{"formula": "beta-Ga2O3", "sg": "C2/m", "case": "Cl on O's site next to Li on Ga's site, charge 0, spin 1/2, on the Ga site with 4 O at a mean 1.84 Å and the O site with 3 Ga at a mean 1.91 Å, about C1 symmetry, nucleus: Li with 3 O at 1.78 to 1.88 Å and 1 Cl at 2.27 Å, part of the defect, 1.88 Å from the atom with the most spin", "xc": "HSE06", "smallest-magnitude principal component of the ⁷Li HFC tensor [MHz]": 2.34, "intermediate-magnitude principal value of the ⁷Li hyperfine tensor [MHz]": -6.06, "⁷Li A-tensor eigenvalue with the largest absolute value [MHz]": -7.08}